First-principles data

HSE06 hybrid DFT predicts that Au$_{Bi}^{0}$ in Mg$_{6}$AuBi$_{2}$ [P$\bar{6}$2m] (27-atom cell, from the pure elements) (remark: doubtful: it includes the strain energy of another functional's geometry) has a formation energy of 0.1 eV.